DFT results

[DFT-PBEsol] GeSc₂Te₄, Hg dopant on a Sc site in a sheet, 1 in every 8 substituted (remark: doubtful): vacuum work function = 5.39 eV